We ran r2SCAN+U on Mg4Mo2O9 (space group C2/c) and found that its ΔG_OH* is 0.60 eV, its overpotential for water oxidation to O₂ is 1.51 V, its ΔG_O* − ΔG_OH* is 0.37 eV and its absolute deviation of the OH* → O* reaction free energy from 1.6 eV is 1.23 eV.